Simulation summary

DFT (LDA) gives TiCoNiAl in P4_222 an average DOS within approximately ±0.4 eV of the Fermi level of 0.856 states/eV per atom. DFT-r2SCAN predicts that CoRh2Se4 in C2/m (+5.4% shear strain between [001] and [010]) has an average DOS within approximately ±0.2 eV of the Fermi level of 0.393 states/eV per atom, a spin polarization near the Fermi level of -3.69 % and a highest spin magnetic moment among all atomic sites of 1.571 Bohr magnetons. PET-OMat-S (machine-learned potential) gives Zr2WTi2C5 in R3m a bulk modulus B of 250 GPa. LAK predicts that C11b Ti2Pd (+0.5% uniaxial strain along [001]) has a computed VBM–CBM gap of 0.00 eV. DFT-PBEsol gives NiCo2HfO6 in R3 (+2.4% biaxial strain in the (0001) plane) (remark: doubtful) a total magnetic moment per atom of 0.20 Bohr magnetons per atom. TM predicts that FePd3Cu in Cmcm has a total magnetic moment per atom of 0.80 Bohr magnetons per atom. r2SCAN+SOC gives MgZn2F6 in P-31m a computed smallest valence-to-conduction band gap at the same k-point of 5.535 eV. DFT-HSE06 gives Mg2LaNbO6 in C2/m a volume per atom of 13.4 Å³/atom. HSE06+BSE gives fcc Ar in Fm-3m a binding energy of the lowest Q = 0 exciton of 2.472 eV, an E_X (lowest bright state) of 7.723 eV, a strong-absorption onset (α = 10 μm⁻¹) of 7.488 eV, a reflectivity R(λ = 589 nm) of 2.719 %, a 589 nm refractive index of 1.395 and a 193 nm refractive index of 1.608. In the lab, Ar (Fm-3m) shows an exciton binding energy of 2.1 eV (solid, single crystal, n=1 Frenkel exciton) and a refractive index of 1.29 (solid, at 488 nm, 60 K). PBEsol+DMFT predicts that Fe3Ir in P4/mmm has a max. long-lived d moment (PM state) of 2.287 Bohr magnetons and a largest instantaneous d-shell magnetic moment of 2.607 Bohr magnetons. MS0 predicts that NbMo3S2Se6 in P-6m2 has an average DOS within approximately ±0.4 eV of the Fermi level of 0.188 states/eV per atom. DFT-r2SCAN gives Al2PAs in R-3m (on the lattice of Ga2PAs) a c33 of 183.9 GPa, a c44 of 37.15 GPa, a Hill-averaged Poisson ratio of 0.278, a polycrystalline longitudinal sound velocity of 6.882 km/s, an isotropic aggregate V_S of 3.814 km/s and a θ_D from the mean sound velocity of 453.6 K.